First-principles data

Compound; Symmetry; Functional; Color coordinate L*; CIELAB a* (+ red, − green); b* value; CIELAB chroma C*
PuSi; No. 62; r2SCAN; 71; 1; -2; 2
Y₂Pd₈As; No. 123; r2SCAN; 78; 2; 1; 3
MoCrSi₄; No. 123; r2SCAN; 74; -1; -3; 3
Ca₂Ni₃CuSi₄; No. 115; r2SCAN; 79; 2; 10; 10